formula & space group & case & functional & result & experiment \\
\hline
platinum antimonide PtSb$_2$ & Fm$\bar{3}$m & - & HSE & density of states N(E) averaged over approximately E$_F$ ± 0.2 eV 0.282 states/eV per atom; Fermi-surface average of v$_F$ 8.518 10⁵ m/s & - \\
CuZnBi intermetallic & F$\bar{4}$3m & with the lattice vectors of CuSnBi & r²SCAN & density of states N(E) averaged over approximately E$_F$ ± 0.2 eV 0.393 states/eV per atom; Fermi-surface average of v$_F$ 9.322 10⁵ m/s & - \\
hafnium niobium telluride HfNb$_2$Te$_6$ & P$\bar{3}$1m & - & r²SCAN & density of states N(E) averaged over approximately E$_F$ ± 0.2 eV 0.598 states/eV per atom & - \\
titanium tantalum silicide Ti$_2$TaSi$_3$ & P2/m & - & DFT-LDA & density of states N(E) averaged over approximately E$_F$ ± 0.2 eV 0.676 states/eV per atom & - \\
tantalum niobium ruthenium nitride TaNb$_3$RuN$_5$ & P3m1 & - & HSE & density of states N(E) averaged over approximately E$_F$ ± 0.2 eV 0.318 states/eV per atom & - \\
magnesium platinum phosphide MgPtP & P$\bar{6}$m2 & with the lattice vectors of MgNiP & GGA-PBEsol & density of states N(E) averaged over approximately E$_F$ ± 0.2 eV 0.288 states/eV per atom; Fermi-surface average of v$_F$ 9.730 10⁵ m/s; unscreened plasma energy averaged over polarisation directions 7.315 eV; free-carrier plasma energy in the ab plane 8.220 eV; c-axis Drude plasma frequency 5.038 eV; ρ × λ (directional average) 9.795 10⁻¹⁶ Ω m² & - \\
MoPt & Pmma & +1.2% shear strain between [010] and [001] & LDA (VWN) & density of states N(E) averaged over approximately E$_F$ ± 0.2 eV 0.751 states/eV per atom; Fermi-surface average of v$_F$ 3.667 10⁵ m/s & - \\
tin germanide SnGe & P$\bar{3}$m1 & - & DFT-LDA & density of states N(E) averaged over approximately E$_F$ ± 0.2 eV 0.232 states/eV per atom; Fermi-surface average of v$_F$ 4.645 10⁵ m/s & - \\
Co$_2$PdPt$_5$ intermetallic & I4/mmm & uniaxial strain ∥ [001]: +2.4% & LDA (VWN) & density of states N(E) averaged over approximately E$_F$ ± 0.2 eV 1.514 states/eV per atom; near-E$_F$ spin polarization -47.53 %; largest atomic spin magnetic moment 1.949 Bohr magnetons & - \\
Ti$_2$AgCu intermetallic & P4mm & - & GGA-PBEsol & density of states N(E) averaged over approximately E$_F$ ± 0.2 eV 0.580 states/eV per atom; Fermi-surface average of v$_F$ 3.848 10⁵ m/s; polycrystalline shear modulus in the Voigt-Reuss-Hill approximation 61.74 GPa; VRH-averaged elastic modulus E 161.4 GPa; stiffness matrix element C11 188.0 GPa; stiffness matrix element C12 112.6 GPa & - \\
CoNi$_3$ intermetallic & R$\bar{3}$m & ε$_{biax}$ = +0.8% in the (0001) plane & GGA-PBEsol & density of states N(E) averaged over approximately E$_F$ ± 0.2 eV 1.251 states/eV per atom; Fermi-surface average of v$_F$ 2.907 10⁵ m/s; near-E$_F$ spin polarization -73.38 %; largest atomic spin magnetic moment 1.719 Bohr magnetons; E$_{strained}$ − E$_{unstrained}$ 2.138 meV atom⁻¹; mean in-plane normal stress in the tension-positive convention 3.942 GPa & unstrained CoNi3 (Fm-3m): ordered moment 1.9 μB (for Co, neutron diffraction) \\
TiAgIn intermetallic & P6$_3$/mmc & - & DFT-LDA & density of states N(E) averaged over approximately E$_F$ ± 0.2 eV 0.921 states/eV per atom & - \\
Mg$_3$RhCu$_2$ intermetallic & P$\bar{3}$m1 & - & HISS & density of states N(E) averaged over approximately E$_F$ ± 0.2 eV 0.317 states/eV per atom & - \\
palladium boride PdB & Cmcm & - & DFT-LDA & density of states N(E) averaged over approximately E$_F$ ± 0.2 eV 0.322 states/eV per atom; Fermi-surface average of v$_F$ 5.622 10⁵ m/s & - \\
HfRhCuZn & I-4m2 & - & GGA-PBEsol & density of states N(E) averaged over approximately E$_F$ ± 0.2 eV 0.409 states/eV per atom; Fermi-surface average of v$_F$ 2.464 10⁵ m/s; polycrystalline shear modulus in the Voigt-Reuss-Hill approximation 39.72 GPa; VRH-averaged elastic modulus E 110.5 GPa; stiffness matrix element C11 180.1 GPa; stiffness matrix element C12 165.9 GPa & - \\
Sr$_2$AgGa$_3$ intermetallic & Pmm2 & - & mBEEF & density of states N(E) averaged over approximately E$_F$ ± 0.2 eV 0.552 states/eV per atom & - \\